Simulation summary

Crystal & System & Method & Remark & Result \\
\hline
hydroxylated α-Al2O3(1-102), with 4.1 terminal OH and 4.1 bridging OH per nm² & N atom (bonded to 2 C, and to Al of the surface) of intact adsorbed pyridine, coverage 0.82 per nm² & r2SCAN+rVV10 & - & shortest bond length N-C 1.34 Å; longest bond length N-C 1.35 Å; bond length N-Al (to the surface) 2.03 Å; height above the adsorbate-free surface's top heavy atom 0.4 Å \\
Ru(0001), with a quarter layer of O in hcp hollows (2×2) & N atom (bonded to 2 C and Hf; one of 2 alike) of intact adsorbed Hf(NEtMe)4, coverage 0.57 per nm² & r2SCAN+rVV10 & - & shortest bond length N-C 1.44 Å; longest bond length N-C 1.46 Å; bond length N-Hf 2.03 Å; height above the adsorbate-free surface's top heavy atom 2.7 Å \\
amorphous SiO$_2$ after drying, with 1.4 free OH/nm² and exposed, strained Si centers & N atom (bonded to 2 C and Ta; one of 3 alike) of intact adsorbed Ta(NMe2)5, adsorption density 0.69 nm⁻² & r2SCAN+rVV10 & one small patch, and a learned potential made the glass; the surface is metastable, as it has a lower form; at best metastable, as a reacted form is lower & shortest bond length N-C 1.45 Å; longest bond length N-C 1.46 Å; bond length N-Ta 2.01 Å; height above the adsorbate-free surface's top heavy atom 2.5 Å \\
bare, unpassivated (110) GaAs & N atom (bonded to 2 C and Hf, and to Ga of the surface; one of 2 alike) of intact adsorbed Hf(NMe2)4, adsorption density 0.74 nm⁻² & r2SCAN+rVV10 & - & shortest bond length N-C 1.47 Å; longest bond length N-C 1.48 Å; bond length N-Hf 2.22 Å; bond length N-Ga (to the surface) 2.10 Å; height above the adsorbate-free surface's top heavy atom 1.7 Å \\
bare (001) surface of C54-TiSi$_2$ & N atom (in C3H8N; bonded to 2 C, and to Ti of the surface) of reacted Ti(NEtMe)4 (split into C9H24N3Ti (on Si and Ti) and C3H8N (on Ti)), adsorption density 0.64 nm⁻² & r2SCAN+rVV10 & the thin slab distorts; the surface is metastable, as it has a lower form; other products may be lower & shortest bond length N-C 1.45 Å; longest bond length N-C 1.46 Å; bond length N-Ti (to the surface) 1.98 Å; height above the adsorbate-free surface's top heavy atom 2.1 Å \\
bare, unpassivated (10$\bar{1}$0) AlN & N atom (in C2H6N; bonded to 2 C, and to Al of the surface) of reacted HfCp(NMe2)3 (split into C9H17HfN2 (on Al and N) and C2H6N (on Al)), adsorption density 0.59 nm⁻² & r2SCAN+rVV10 & other products may be lower & shortest bond length N-C 1.42 Å; longest bond length N-C 1.45 Å; bond length N-Al (to the surface) 1.88 Å; height above the adsorbate-free surface's top heavy atom 1.9 Å \\